DFT results

When the (110) face of orthorhombic NbW₃Mo₂ intermetallic (space group Imma) (8.1 Å film) is calculated with vdW-DF3-opt2 (remark: doubtful: it includes the strain energy of another functional's geometry), the E_surf is 3.7 J/m².
When the (001) face of monoclinic CoAgCu intermetallic (space group C2/m) (13.5 Å film) is calculated with HSE (remark: doubtful: it includes the strain energy of another functional's geometry), the E_surf is 0.7 J/m².